Computed values

r²SCAN predicts that MgHf4N5 in No. 87 has an electrical resistivity of a square nanowire 8 nm wide at room temperature (r2SCAN) of 17.7 μΩ·cm.

r²SCAN predicts that Sc3SnN in No. 221 has an electrical resistivity of a square nanowire 8 nm wide at room temperature (r2SCAN) of 54.1 μΩ·cm.